DFT results

Within LAK, SnGeO4 (Cmmm) (+3% uniaxial strain along [100]) is found to have a calculated smallest valence-to-conduction band gap at the same k-point of 1.865 eV.
Zr₃Co₃Ge₂Si (P6̄2m, No. 189) was studied in PET-OMat-S (machine-learned potential), where its formation enthalpy equals -0.71 eV per atom.
Within MACE-MPA-0+D3(BJ) (machine-learned potential), TaFeSb (F4̄3m, No. 216) (lattice fixed to that of VFeSb) (remark: without LO-TO splitting) is found to have a top zone-centre optical mode of 271 cm-1.
HfZrCl8 (P-1) (-3.6% biaxial strain in the (100) plane, other dimensions held) was studied in PBE+D3(BJ), where its average nearest-neighbor distance ⟨d_NN⟩ equals 2.378 Å, its minimum first-shell coordination distance d_min of Cl equals 2.305 Å and its longest center-to-vertex distance in the Cl coordination polyhedron equals 2.665 Å.